Computed values

GGA-PBEsol gives orthorhombic BiAg2SbSe4 in Cmme a volume of 23.4 Å3/atom.

HSE predicts that monoclinic Be2KF5 in C2 (+1% axial strain in the [001] direction) has a volume of 13.9 Å3/atom.